Calculated properties

1. near-interfacial oxygen vacancy in the Si4O5N2/Si(001) system, 3.4 Å into the amorphous Si4O5N2 from interface 2, at a site bonded to 2 Si: r2SCAN (remark: one site in one model; the same calculation in HSE06 missed its lab check) effective correlation energy U_eff at charge state +1 -1.13 eV
2. α-alumina (R-3c), Co interstitial (Co(i)), net spin 2 μB at charge +3 and 3 μB at charge +2, in a metastable form at charge +3: r2SCAN (remark: a lower electronic state was found; such energies were too low in their lab check) photon energy of vertical emission on electron capture at charge +3, if radiative 5.18 eV, vertical photoionization energy for hole emission from charge state +3 1.97 eV
3. (111) nickel monoaluminide surface (Pm-3m), 16.5 Å slab, relaxed in the 1×1 cell, cut between atomic planes 0.83 Å apart, with Ni outermost on one side and Al on the other, on the side cut with Ni outermost, for the Al atom 0.50 Å below the outermost atom: r2SCAN outward displacement from the ideal bulk position 0.07 Å, magnitude of the lateral shift from the unrelaxed bulk position 0.00 Å, Bader charge 1.66 e, nearest Al–Ni separation 2.389 Å
4. amorphous SiO2 with 4.1 OH per nm², HfI4 adsorbed on a full inhibitor layer of bis(dimethylamino)dimethylsilane (bound by SiMe2(NMe2)2 + H* → SiC4H12N* + C2H7N; 2.1 per nm²), less one molecule per cell,, 1.45 nm² cell: transition-state theory on optB88-vdW//r2SCAN+rVV10 (remark: not checked against measurements; one patch of a glass that a learned potential made; the reference layer relaxed to a lower form; the slab has a lower form; with estimated vibrations) molecular desorption activation energy from the local Arrhenius slope at 250 °C 0.84 eV, common logarithm of k_des in s⁻¹ for the molecularly adsorbed species leaving intact at 150 °C 8.4, common logarithm of k_des in s⁻¹ for the molecularly adsorbed species leaving intact at 250 °C 10.3, common logarithm of k_des in s⁻¹ for the molecularly adsorbed species leaving intact at 350 °C 11.6
5. CsCl-type ruthenium aluminide, Li substitutional on Ru (Li(Ru)): PBEsol (remark: not checked against measurements) principal value of the isotropic elastic dipole tensor, P (positive = expansive) 1.9 eV
6. ferroelectric orthorhombic hafnium oxide, Ir substitutional on Hf (Ir(Hf)): r2SCAN Ir–O nearest-neighbour bond length for charge -3 2.01 Å, off-center displacement of Ir (charge state -3) 0.99 Å
7. CH3CHOH adsorbed on Ni(111): rev-vdW-DF2 minimum bond length from adsorbed-species carbon to surface nickel 1.95 Å, minimum bond length from adsorbed-species oxygen to surface nickel 2.08 Å, r_max(C–H), adsorbate-internal bonds 1.11 Å, length of the C–C bond in the adsorbed state 1.51 Å, adsorbate C–O bond length 1.46 Å, adsorbate O–H bond length 0.98 Å
8. Si36N22C28H54 model of a-SiCN:H at 39 at% H, reaction Si-N + HBr → Si-Br + H-N of one molecule with one Si-N bond, at one 1.76 Å bond picked as typical, with the attacked Si bonded to 1 H, 1 N and 2 C, and the leaving N to 3 Si at angles of 106° and 117° to the bond: r2SCAN on r2SCAN+rVV10 geometries (remark: the same calculation in r2SCAN+rVV10 missed its lab check on reaction energies; the glass is a bond-switching model) reaction energy ΔE referenced to the isolated molecule and the bare glass, negative if favorable -0.67 eV
9. surface reaction CH3C(CH2)CH3(a) → CH3C(CH2)CH2(a) + H(a) on the N termination of ε-TaN(10-11): r2SCAN+rVV10//rev-vdW-DF2 (remark: the same calculation in rev-vdW-DF2 missed its lab check) forward activation barrier from the adsorbed reactant 0.68 eV, transition-state energy relative to the gas-phase reactant -1.54 eV
10. the gas-phase dissociative ionization e⁻ + AlCl2(dmp) → AlCl(dmp) + Cl⁺ + 2 e⁻, dmp: 3-dimethylaminopropyl: ωB97M-V//ωB97X-D3(BJ) (remark: not checked against measurements) thermodynamic energy threshold E_thr at 0 K 18.54 eV
11. clean Mo(110), one impact of a neutral 25 eV Ar atom, incident along the normal, on a line that passes 0.87 Å from Mo at the top and 0.84 Å from Mo 2.1 Å below the top, slab at 0 K, depths below the host's highest atom, negative above it: r2SCAN molecular dynamics (remark: one trajectory, not a mean) total kinetic energy of the slab atoms after 151.4 fs 4.00 eV, total kinetic energy of the slab atoms after 319.4 fs 3.39 eV
12. polar orthorhombic (Pca21) Hf0.5Zr0.5O2 with Sc on 6.25% of the cation sites and compensating vacancies on 1.56% of the O sites, (111) film at -3% biaxial strain, one quasi-random Hf15Zr15Sc2O63 cell, single domain, axis 1 the long one and 3 along the polarization as counted from fluorite: LDA (remark: not checked against measurements) stiffness tensor element c11 441 GPa, stiffness tensor element c22 417 GPa, stiffness tensor element c33 391 GPa, stiffness tensor element c23 150 GPa, stiffness tensor element c13 169 GPa, stiffness tensor element c12 211 GPa
13. gas-phase electron-impact dissociative ionization e + ZrF2(OH)2 → ZrF(OH)2⁺ + F + 2e: r2SCAN-D4//ωB97X-D3(BJ) (remark: not checked against measurements) thermodynamic energy threshold E_thr at 0 K 13.47 eV
14. gas-phase abstraction Cu(iPr-amd) + CH3 → Cu(CH3CH(CH2)NC(CH3)NCH(CH3)CH3) + CH4, iPr-amd: N,N'-diisopropylacetamidinate: transition-state theory with Eckart tunneling on PW6B95-D3(BJ)//ωB97X-D3(BJ) (remark: not checked against measurements; the pair may be trapped as a complex) log₁₀[k∞(100 °C)/(cm³ molec⁻¹ s⁻¹)] -17.1, log₁₀[k∞(200 °C)/(cm³ molec⁻¹ s⁻¹)] -16.6, log₁₀[k∞(300 °C)/(cm³ molec⁻¹ s⁻¹)] -16.2, log₁₀[k∞(400 °C)/(cm³ molec⁻¹ s⁻¹)] -15.9
15. copper (Fm-3m), pair of substitutional fluorine (replacing copper) and interstitial hydrogen atoms, 108-site supercell, 2.76 Å apart, sharing 3 host neighbours, H beside 6 Cu: r2SCAN nearest H–Cu separation 1.82 Å
16. a-InGaZnO4 obtained at a quenching rate of 270 K ps⁻¹, O atom (bonded to 1 Ga and 3 Zn; 2.72 Å from the defect) at interstitial H (charge -1; as a hydroxyl; nearest metals Ga at 2.5 Å, Ga at 2.6 Å, Zn at 2.6 Å, Ga at 2.8 Å and Zn at 2.9 Å): LAK on r2SCAN geometries (remark: such values missed their lab check; a learned potential made the glass; it may ionize in a larger cell; metals trap two of the electrons, and in HSE06 such forms are almost never as stable as charge +1) ¹⁷O QCC (C_Q) 2.29 MHz
17. diamond cubic Si (Fd-3m), Fe on Si's site, charge -1, spin 5/2, about Td symmetry, nucleus: Si with 4 Si at 2.35 to 2.36 Å, 5.94 Å from the atom with the most spin, mean of 12 alike: HSE06 spin density integrated over the atom's Voronoi cell 0.017 electrons, Ns↑ − Ns↓ in the atom's PAW sphere 0.002 electrons, Np↑ − Np↓ in the atom's PAW sphere 0.006 electrons, d-orbital spin population in the atom's PAW sphere 0.001 electrons
18. clean AlAs(110), band of the Al-As stretch of AsH bonded to Al and C (mixed with the motion of the slab's own bonds; one mode per cell) at the reacting site after the step AsH2C(CH3)3(g) → AsHC(CH3)3* + H* (at two bonded surface atoms (bare Al and bare As)), 1.4 nm² cell: rev-vdW-DF2 (remark: not checked against measurements; the product may have lower forms) out-of-plane IR intensity per cell 5.3 km/mol
19. (0001) face of beta-Si3N4 bearing 6.0 NH2 and 6.0 NH species per square nanometre, surface N atom (bonded to H and Si, and to Si of the adsorbate; donating an H bond to N; level with the adsorbate-free surface's top heavy atom) beside the adsorbed product of the step N-SiH2Cl* + H → N-SiHCl* + H2 (earlier: SiH2Cl2 binds at N-H and loses Cl as HCl), coverage 0.67 per nm²: r2SCAN ΔSCF on r2SCAN+rVV10 geometries (remark: its lab check passed, but had no case like this; the product may have lower forms) N 1s binding energy (referenced to the vacuum level of the adsorbate-free surface, calibrated to one measured line) 401.62 eV, ΔBE(N 1s) vs. the substrate peak 1.20 eV, initial-state contribution to the N 1s core-level shift relative to the substrate peak 0.88 eV, N 1s final-state shift vs. the substrate line 0.32 eV
20. gas-phase reaction SiMeCl3 + H2O → SiMeCl2(OH) + HCl: PBE0-D3(BJ) imaginary frequency of the transition state (absolute value) 224 cm-1, internuclear distance of the partially broken O-H bond in the activated complex 1.052 Å, internuclear distance of the partially broken Si-Cl bond in the activated complex 2.565 Å, dTS(Cl-H), forming bond 1.765 Å, dTS(Si-O), forming bond 1.789 Å
21. orthorhombic Hf0.5Zr0.5O2 between W(001) electrodes with 6.0 more O per nm², O atom (bonded to 2 Hf at 2.03 to 2.12 Å and 1 Zr at 2.21 Å; 4.6 Å into the orthorhombic Hf0.5Zr0.5O2 from the electrode's outer plane that the polarization points towards) in a stack: LAK ΔSCF on r2SCAN geometries (remark: atoms' shifts narrowly missed their lab check; one small model of the interface; the stack has a lower, rebuilt form; the oxide's binding energies are probably too high) EB(O 1s) relative to EF, calibrated to one measured peak 530.40 eV
22. isolated neutral V–Rh atom pair, lowest electronic state found: scalar-relativistic r2SCAN HOMO energy at 0.25 Å -4.39 eV, HOMO energy at 0.3 Å -7.58 eV, HOMO energy at 0.35 Å -6.70 eV, HOMO energy at 0.4 Å -5.44 eV, HOMO energy at 0.45 Å -2.94 eV, HOMO energy at 0.5 Å -3.04 eV
23. isolated neutral W–Os atom pair, lowest electronic state found, classical scattering by the repulsive part of the potential, W striking Os at rest, by laboratory energy: scalar-relativistic r2SCAN (remark: not checked against measurements) nuclear stopping cross section at 197 eV 494 eV Å², nuclear stopping cross section at 590 eV 1030 eV Å², nuclear stopping cross section at 1966 eV 2110 eV Å², nuclear stopping cross section at 5899 eV 3770 eV Å²
24. interstitial H near the interface of pseudomorphic Si0.75Ge0.25 on Si(001), 4.1 Å into the Si from interface 1, bonded to 2 Si at charge +1, bonded to 1 Si at charge -1: HSE06 (remark: one site in one model; a metastable level; its depth differs with its charge; this method missed its lab check) +1/0 CTL relative to the Si0.75Ge0.25 VBM 0.65 eV, trap level (+1/0) below EC of Si0.75Ge0.25 0.26 eV, (+1/0) charge transition level above the Si VBM 0.92 eV, depth of the (+1/0) transition level below the Si conduction band edge 0.21 eV